Crystal	System	Functional	Remark	Result
reaction Ta(NH3)Cp(CO)3* → Ta(NH3)Cp(CO)2* + CO* on N-terminated ε-TaN(10-11)	-	rev-vdW-DF2	this method puts whole depositions too far uphill; a bond is so stretched that an adsorbate may be little more than its pieces; a pose with a barely broken bond is lower	reaction energy (each species adsorbed separately) -0.89 eV
Ge(100)-(2×1), with one H on each dimer atom	etch step (*Ge)GeF3 + F(g) → *Ge• + GeF4(g) (F• breaking the last Ge-Ge back bond; once the site has reacted with 2 HF), 1.28 nm² cell	r²SCAN+rVV10	not checked against measurements; its electronic state is in doubt	reaction energy (from the separated reactants to the adsorbed products, before desorption) -2.96 eV; desorption energy of the gaseous product 0.39 eV
surface reaction Ru(cyclo[CH2CHCHCHCHCH])(CO)3(ads) → Ru(CO)3(ads) + cyclo[CH2CHCHCHCHCH](ads) on RuAl(110) with Al/Ru termination	-	optB88-vdW//rev-vdW-DF2	this method puts whole depositions too far uphill; a ligand is bound by another atom than usual	reaction energy (each species adsorbed separately) -0.54 eV
CHCHCCHCHCHCCO* → CHCHCCHCHCHC* + CO* on Rh(100)	-	RPBE//rev-vdW-DF2	not checked against measurements	reaction energy (each species adsorbed separately) -0.72 eV